Computed values

## IrTe2 (P-3m1)
vdW-DF-cx results
net magnetic moment μ: 0.00 μ_B/atom